[r2SCAN] Rb3Ta(O2)4 (I-42m), T = 300 K: tunnelling contribution as a percentage of thermal conductivity = 28